When ordered Mg₀.₇₅Zn₀.₂₅O (space group P4̄3m) is calculated with DD-PBE0, the calculated min. direct gap is 5.600 eV. We ran MACE-MPA-0 (machine-learned potential) on CoAg7 (space group Fmmm) and found that its GH is 29.09 GPa, its Young's modulus E in the Hill approximation is 78.69 GPa, its Poisson's ratio from the Hill-averaged bulk and shear moduli is 0.353, its polycrystalline longitudinal sound velocity is 3.608 km s⁻¹, its transverse wave speed cT in a polycrystalline solid is 1.721 km s⁻¹ and its elastic-constant Debye temperature TD is 223.2 K. When NiWTa₂ (space group P4/mmm) is calculated with r2SCAN+rVV10, the DOS within ~0.2 eV of EF is 0.890 states/eV per atom and the average Fermi velocity is 3.312 10⁵ m/s. We ran r2SCAN on Al₂Li₂TeSe₃ (space group C2) (remark: doubtful) and found that its hole effective mass mh* harmonically averaged over directions is 0.618 m₀. When GaCoMnTa (space group F4̄3m) is calculated with SG4, the calculated E_gap is 0.00 eV. When SnIn₂S (space group I4̄2d) is calculated with WC, the calculated E_gap is 0.00 eV. When NbW₂ (space group Cmcm) (+2.4% equibiaxial strain in (100)) is calculated with rMS-RPBEl, the DOS within ~0.2 eV of EF is 0.460 states/eV per atom. When AlZnScO₄ (space group R3m) (uniaxial strain ∥ [0001]: -2.4%) is calculated with PBEsol (remark: without LO-TO splitting), the highest phonon wavenumber at q = 0 (without LO–TO splitting) is 732 cm⁻¹. We ran SG4 on Rh₅Ta (space group Cmmm) and found that its calculated E_gap is 0.00 eV. When Zn₂YCaGe₂ (space group P3̄m1) is calculated with PBEsol (remark: without LO-TO splitting), the highest phonon wavenumber at q = 0 (without LO–TO splitting) is 258 cm⁻¹. We ran rigid-ion Morse (force field) on Mg₇BaO₈ (space group P6̄m2) and found that its highest Gamma-point phonon wavenumber of the calculated cell is 783.6 cm⁻¹. We ran B3LYP on Cu₃K₂CsAs₂ (space group R3̄m) (under an applied pressure of 8 GPa) and found that its calculated min. direct gap is 2.087 eV. We ran MACE-MPA-0 (machine-learned potential) on GaFe₇ (space group I4/mmm) (+1.5% equibiaxial strain in (110)) and found that its ΔE vs. the undeformed cell is 3.630 meV/atom and its average in-plane normal stress (+ tensile, − compressive) is 3.225 GPa. When Sn₂Cd₂MgTe₅ (space group I4̄m2) is calculated with PBEsol, the ΔEf is -0.28 eV per atom. We ran r2SCAN on Y6Co4NiPd (space group I4/mmm) (+2.4% uniaxial strain along [100], other dimensions held) and found that its DOS within ~0.4 eV of EF is 0.478 states/eV per atom, its DOS spin polarization near EF is 18.57 %, its maximum spin magnetic moment on a single atom is 1.392 μB, its ΔE vs. the undeformed cell is 5.109 meV/atom and its uniaxial stress (tension positive) is 3.307 GPa. When BiInRb₂Cl₆ (space group R3) is calculated with PET-MAD-S 1.6 (machine-learned potential), the ΔEf is -1.60 eV per atom. When PbTi₈Ge₃ (space group Imm2) (under an applied pressure of 5 GPa) is calculated with PBEsol (remark: without LO-TO splitting), the highest phonon wavenumber at q = 0 (without LO–TO splitting) is 330 cm⁻¹. We ran HISS on InHg₂AgSe₄ (space group I4̄2m) and found that its V/N is 28.3 A^3/atom. When Be₂SrN₂ (space group I4/mcm) is calculated with PET-OMAD-S (machine-learned potential), the c44 is 44.01 GPa, the Poisson's ratio from the Hill-averaged bulk and shear moduli is 0.232, the polycrystalline longitudinal sound velocity is 7.192 km s⁻¹, the transverse wave speed cT in a polycrystalline solid is 4.247 km s⁻¹ and the elastic-constant Debye temperature TD is 618.0 K. We ran HSE06 on GaInFeMn (space group Pmmm) (-1% equibiaxial strain in (010)) and found that its calculated E_gap is 0.00 eV. We ran PBEsol on Ru3Ni (space group P-6m2) and found that its ΔEf is 0.07 eV per atom. When RbO2Cl (space group Cmcm) (+5.4% shear strain between [001] and [100]) is calculated with HSE06, the calculated E_gap is 4.30 eV. When MgSr₅ (space group P6̄m2) is calculated with HSE06, the V/N is 52.2 A^3/atom. We ran LAK on Na2In3Br5 (space group C2/m) (remark: doubtful: it includes the strain energy of another functional's geometry) and found that its ΔEf is -1.37 eV per atom.